Computed values

Within r²SCAN, NiCoAs in #62 is found to have a formation energy from the elements of -0.14 eV per atom.

SnZn5Ca3Li3 in #44 was studied in SG4, where its formation energy from the elements equals -0.16 eV per atom.

Pd2SrP4 in #139 was studied in PBEsol, where its formation energy from the elements equals -0.68 eV per atom.

Within MACE-MPA-0 (machine-learned potential), Al2Ni2Co in #166 is found to have a formation energy from the elements of -0.25 eV per atom.

Ru7Rh5 in P-6m2 was studied in PBEsol, where its formation energy from the elements equals 0.00 eV per atom.

Within r²SCAN, MgCdHg2Se4 in P-1 (remark: doubtful: it includes the strain energy of another functional's geometry) is found to have a formation energy from the elements of -0.63 eV per atom.

Within r²SCAN, BiAu2BaSb in #129 is found to have a formation energy from the elements of -0.65 eV per atom.

Ba2LaAg6 in P6/mmm was studied in HSE06 (remark: doubtful: it includes the strain energy of another functional's geometry), where its formation energy from the elements equals -0.24 eV per atom.